Simulation summary

HISS predicts that C on Si's site near the interface of nitrided SiO2 on 4H-SiC(11-20) (0.9 Å into the 4H-SiC from interface 2, at a site bonded to 1 C + 2 N + 1 O) (remark: one site in one model; the same calculation in HSE06 missed its lab check) has a transition level above valence band of 4H-SiC (+1/0) of 0.31 eV.